Computed values

magnesium at the coincidence interface of rhodium (111) with silicon-terminated 3C-SiC(111) (0.75 nm² of interface per solute atom, surface cell ratio 4:3, relative rotation 30°, residual SiC strain 0.7% / 0.7%) was studied in RPBE (remark: the same calculation in r2SCAN missed its lab check; an idealized interface, with no sites tried inside the SiC; the conductor would break within itself first), where its Rice-Wang change in cleavage work per impurity atom (negative when embrittling), impurity left on the Rh side of the cleaved interface equals -0.30 eV.

Within RPBE, Bi at the Σ13 (431)[$\bar{1}$11] symmetric tilt grain boundary in fcc Cu (Γ = 1/0.98 atoms/nm²) (remark: only its sign in r2SCAN was checked against measurements) is found to have a change in ideal work of separation per segregant atom, Rice-Wang thermodynamic model, segregant at its most favourable site on either fracture surface (negative if embrittling) of -1.37 eV.

the Cu_Ni substitutional defect at the NiAl(110)/Ru(0001) coincidence-lattice interface (area per solute 0.93 nm², surface cell ratio 8:15, relative rotation 30°, residual Ru strain -0.2% / -2.2%) was studied in RPBE (remark: the same calculation in r2SCAN missed its lab check; an idealized interface, with no sites tried inside the Ru; the conductor would break within itself first), where its Rice-Wang change in work of separation per solute atom, solute on the NiAl fracture surface (negative if embrittling) equals -0.02 eV.

interfacial Ti at coincident Ru(0001)/TaN(0001) (WC type, N-terminated) (1.01 nm² of interface per solute atom, surface cell ratio 16:13, relative rotation 13.9°, residual TaN strain 2.2% / 2.2%) was studied in PBEsol (remark: the same calculation in r2SCAN missed its lab check; an idealized interface, with no sites tried inside the TaN; the fracture surfaces are metastable), where its Rice-Wang change in work of separation per solute atom, solute on the TaN fracture surface (negative if embrittling) equals -0.64 eV.

C at the Σ13 symmetric tilt grain boundary of bcc W with boundary plane (431) and tilt axis [$\bar{1}$11] (Γ = 1/1.02 atoms/nm²) was studied in PBEsol (remark: only its sign in r2SCAN was checked against measurements), where its change in ideal work of separation per segregant atom, Rice-Wang thermodynamic model, segregant at its most favourable site on either fracture surface (negative if embrittling) equals 0.15 eV.

Mo substituting for Co at the coincidence interface of Si-terminated CoSi$_{2}$(111) with β-Si$_{3}$N$_{4}$(0001) (0.49 nm² of interface per solute atom, surface cell ratio 4:1, relative rotation 0°, residual Si$_{3}$N$_{4}$ strain -1.2% / -1.2%) was studied in r²SCAN (remark: this method missed its lab check; an idealized interface, with no sites tried inside the Si3N4; depends on the coverage, as the cell is narrow; the fracture surfaces are metastable), where its Rice-Wang change in work of separation per solute atom, solute on the CoSi$_{2}$ fracture surface (negative if embrittling) equals 0.47 eV and its areal change in work of separation caused by the solute (negative if embrittling), solute on the CoSi$_{2}$ fracture surface equals 0.15 J/m².

interstitial B at the coincidence interface of Si-terminated NiSi2(111) with N-terminated TiN(111) (one solute atom per 0.88 nm², matched at 7:12 surface cells, rotated by 10.9°, TiN strained by -2.8% and -2.8%) was studied in RPBE (remark: the same calculation in r2SCAN missed its lab check; an idealized interface, with no sites tried inside the TiN; the conductor would break within itself first; the fracture surfaces are metastable), where its Rice-Wang change in work of separation per solute atom, solute on the NiSi$_{2}$ fracture surface (negative if embrittling) equals 0.57 eV.

Ca solute at the Σ5(310)[001] STGB in bcc Mo (Γ = 1/0.78 atoms/nm²) was studied in r²SCAN (remark: only its sign was checked against measurements), where its change in ideal work of separation per segregant atom, Rice-Wang thermodynamic model, segregant at its most favourable site on either fracture surface (negative if embrittling) equals -3.50 eV and its ΔW$_{sep}$ (solute at its lowest-energy fracture-surface site) equals -0.71 J/m².

Within PBEsol, an Si-site As substitution at the coincidence interface joining tetragonal MoSi$_{2}$(110) to TiN(001) (1.06 nm² of interface per solute atom, surface cell ratio 6:12, relative rotation 1.7°, residual TiN strain 2.7% / -3.8%) (remark: the same calculation in r2SCAN missed its lab check; an idealized interface, with no sites tried inside the TiN) is found to have a Rice-Wang change in work of separation per solute atom, solute on the MoSi$_{2}$ fracture surface (negative if embrittling) of -0.17 eV.

Mn-for-Ti substitutional defect at the coincidence heterointerface between C54 TiSi$_{2}$(001) and Ta-terminated WC-type TaN(0001) (1 solute atom/1.38 nm², supercell matching 7:19 surface cells, rotation θ = 4.2°, ε(TaN) = -1.2%, -1.8%, with a < b < c) was studied in PBEsol (remark: the same calculation in r2SCAN missed its lab check; an idealized interface, with no sites tried inside the TaN; the conductor would break within itself first), where its Rice-Wang change in work of separation per solute atom, solute on the TaN fracture surface (negative if embrittling) equals 1.85 eV.

Within r²SCAN, interfacial W at coincident Rh(111)/TiN(001) (1.00 nm² of interface per solute atom, surface cell ratio 16:11, relative rotation 4.3°, residual TiN strain 2.4% / -0.8%) (remark: this method missed its lab check; an idealized interface, with no sites tried inside the TiN; the host has moments that may be an artifact) is found to have a Rice-Wang change in work of separation per solute atom, solute on the TiN fracture surface (negative if embrittling) of 6.45 eV and an areal change in work of separation caused by the solute (negative if embrittling), solute on the TiN fracture surface of 1.03 J/m².

H at the Ir/TaN coincidence phase boundary, (111) plane of Ir against the N-terminated (0001) plane of WC-type TaN (1.02 nm² of interface per solute atom, surface cell ratio 16:13, relative rotation 13.9°, residual TaN strain 2.7% / 2.7%) was studied in RPBE (remark: the same calculation in r2SCAN missed its lab check; an idealized interface, with no sites tried inside the TaN; the fracture surfaces are metastable), where its Rice-Wang change in cleavage work per impurity atom (negative when embrittling), impurity left on the Ir side of the cleaved interface equals 0.15 eV.